Calculated properties

Calculations on aluminium oxide (C2/m, no. 12) with r2SCAN yield a compression modulus of 215 GPa. As measured, Al2O3 (R-3c) has a bulk modulus of 252 GPa (300 K, isothermal, isotropic average from single-crystal moduli). Calculations on Na$_{3}$K$_{2}$CsBr$_{6}$ (C2/m, no. 12) with HSE06 yield a calculated bandgap energy of 5.35 eV. With r²SCAN+rVV10, we obtain for the 119Sn Mössbauer spectrum of Sn$_{2}$UCuS$_{5}$ (Cmc2$_{1}$, no. 36) a site-averaged isomer shift δ$_{IS}$ (CaSnO$_{3}$ or SnO$_{2}$ reference) of 3.53 mm/s. Calculations on Ba2Pd4AuGa3 (P-4m2) with r2SCAN yield a V/N of 21.6 A^3/atom. With r²SCAN+rVV10, we obtain for In$_{3}$Te$_{4}$ (C2/m, no. 12) an unscreened Drude plasma energy of 2.69 eV, a minimum principal-axis bare plasma energy ħω_p,min of 1.56 eV, a lowest plasmon frequency of 14.39 eV, a solar absorptance at zero transmittance of 58 %, a luminous transmittance of a 10 nm thick film of 35 % and a width of the hyperbolic frequency range of 0.08 eV. Calculations on Hg3Tl (Pm-3m) with r2SCAN yield an elastic constant C$_{11}$ of 29.6 GPa, an elastic constant C$_{12}$ of 26.3 GPa and an elastic constant C$_{44}$ of 4.1 GPa. Calculations on CrPd$_{3}$Te$_{8}$ (C2/m, no. 12) with r²SCAN+rVV10 yield a mean Bader effective charge Q$_{B}$ of Pd of -0.15 e, a mean Bader effective charge Q$_{B}$ of Cr of 0.94 e and a mean Bader effective charge Q$_{B}$ of Te of -0.06 e. With r2SCAN, we obtain for La2Pt4InAl3 (P-4m2) an indium 5s occupation number per atom of 1.1, an indium 5s band centre (filled states only, Fermi level at zero) of -6.07 eV, an indium 5p occupation number per atom of 2.1, an indium 5p band centre (filled states only, Fermi level at zero) of -3.20 eV, an aluminum 3p occupation number per atom of 2.1 and an aluminum 3p band centre (filled states only, Fermi level at zero) of -3.21 eV. With r2SCAN, we obtain for TiAl$_{2}$BaO$_{6}$ (C2/c, no. 15) an energy spacing of the two uppermost valence bands of 0.00 eV. With r²SCAN+rVV10, we obtain for K2ZnSe2 (Ibam) a Zn NQCC (absolute value) of 2.38 MHz, a maximum zinc nuclear quadrupole resonance (NQR) frequency of 0.663 MHz, an electric field gradient V$_{zz}$ at Se of -13.6 ×10²¹ V/m² and a Se quadrupolar asymmetry parameter η$_{Q}$ of 0.02. Calculations on PaRb$_{3}$O$_{4}$ (P2/c, no. 13) with r2SCAN yield a V/N of 20.5 A^3/atom. With r2SCAN, we obtain for Zn$_{3}$AuBa$_{2}$ (Fmmm, no. 69) an unscreened Drude plasma energy of 4.17 eV, a minimum principal-axis bare plasma energy ħω_p,min of 3.79 eV, a lowest plasmon frequency of 7.58 eV, a −ε$_{1}$/ε$_{2}$ at 633 nm of 1.1, a solar absorptance at zero transmittance of 31 % and a luminous transmittance of a 10 nm thick film of 44 %. Calculations on CuErP$_{2}$ (Pnma, no. 62) with r2SCAN yield an average volume of erbium atoms by Bader partitioning of 14.5 Å^3, an average volume of copper atoms by Bader partitioning of 11.6 Å^3 and an average volume of phosphorus atoms by Bader partitioning of 20.1 Å^3. Calculations on C6H11N3O6 (P-1) with HSE06 yield a calculated minimum direct band gap of 4.59 eV and a calculated E$_{gap}$ with SO coupling of 4.50 eV. With r²SCAN+rVV10, we obtain for C6H6ClNO2S (Cc) a nitrogen 2p occupation number per atom of 4.3, a DOS-weighted average of E − E$_{VBM}$ over occupied N 2p states of -4.68 eV, a sulfur 3p occupation number per atom of 1.6, a DOS-weighted average of E − E$_{VBM}$ over occupied S 3p states of -7.18 eV, a chlorine 3p occupation number per atom of 5.0 and a DOS-weighted average of E − E$_{VBM}$ over occupied Cl 3p states of -2.70 eV. Calculations on RuZrC (P$\bar{6}$2m, no. 189) with r2SCAN yield a wavelength of the reflectance dip of 740 nm and a dip reflectance of 46 %.